formula; symmetry; case; functional; remark; result
LiCuZr4S8; I-4m2, #119; -; DFT (PBEsol); -; density of states within about 0.4 eV of the Fermi level 0.380 states/eV per atom
ZrNbC2; R-3m, #166; -; r2SCAN meta-GGA; -; density of states within about 0.4 eV of the Fermi level 0.297 states/eV per atom
Mn4Pt5Ni7; Cmm2, #35; -; r2SCAN meta-GGA; -; "density of states within about 0.4 eV of the Fermi level 0.621 states/eV per atom; spin polarisation near the Fermi level -19.76 %; largest spin moment on one atom 3.804 μB"
Ti3Nb3Al2C4; P-3m1, #164; indium at the aluminum position (In_Al), 25% In-doped; optB88-vdW; -; density of states within about 0.4 eV of the Fermi level 0.321 states/eV per atom
SrAl2Si2; P-3m1, #164; neutral aluminum self-interstitial (Al_i), cell size N_atoms = 30; DFT (PBEsol); doubtful; density of states within about 0.4 eV of the Fermi level 0.202 states/eV per atom
NbPt2Si3; Pmc21; Ta substituting for Nb, 1 in 4; r2SCAN+SOC; -; density of states within about 0.4 eV of the Fermi level 0.288 states/eV per atom
TiSi; Cmmm, #65; germanium at the silicon position (Ge_Si), doped with 6.25% germanium and biaxially strained by +1.2% in the (100) plane; DFT (PBE); -; density of states within about 0.4 eV of the Fermi level 0.591 states/eV per atom
YSb; Immm, #71; -; DFT (PBEsol); -; density of states within about 0.4 eV of the Fermi level 0.168 states/eV per atom
KSrNbPO6; F-43m, #216; neutral hydrogen at an interstitial site (H_i), cell size N_atoms = 40; r2SCAN meta-GGA; -; density of states within about 0.4 eV of the Fermi level 0.328 states/eV per atom
AuAg9InSn; P4mm, #99; neutral gold-on-silver antisite defect (Au_Ag) (next to 8 Ag, 2 Au and 2 Sn), cell size N_atoms = 24; DFT (PBEsol); -; density of states within about 0.4 eV of the Fermi level 0.289 states/eV per atom
ordered PtGe0.5Si0.5; P4mm, #99; -; RPBE; -; density of states within about 0.4 eV of the Fermi level 0.185 states/eV per atom
hcp Pd; -; neutral boron at an interstitial site (B_i), cell size N_atoms = 36; DFT (PBEsol); doubtful; density of states within about 0.4 eV of the Fermi level 1.517 states/eV per atom